The (121) surface of NbNi4 (space group I4/m) (slab: large) was studied in r²SCAN, where its sulfur adsorption energy calculated with the r²SCAN functional equals -2.70 eV.
The (102) surface of Pd4S (space group P-421c) was studied in r²SCAN, where its sulfur adsorption energy calculated with the r²SCAN functional equals -1.523 eV.
The (010) surface plane of Ba2CrN3 (space group Cmce, No. 64) was studied in r²SCAN, where its sulfur adsorption energy calculated with the r²SCAN functional equals -2.47 eV.